First-principles data

compound & space group & theory & result \\
\hline
intermetallic Ta$_5$W$_4$Ru & P4/mmm, tetragonal & r²SCAN & computed band gap with spin-orbit coupling 0.00 eV \\
vulcanite copper monotelluride & Pmmn, orthorhombic & r2SCAN+rVV10 & mean Bader basin volume (Cu) 13.0 Å³; mean Bader basin volume (Te) 32.4 Å³ \\